Crystal	Space group	System	Functional	Surface energy averaged over both terminations [J m⁻²]	Average of the principal surface stresses (mean of both faces, tension positive) [N/m]
tetragonal Er1 Zn12 (100)	I4/mmm	Zn-terminated, with Zn and 4 Zn beneath and, on the other side, ErZn₄-terminated, with Zn beneath	r²SCAN	1.16	2.1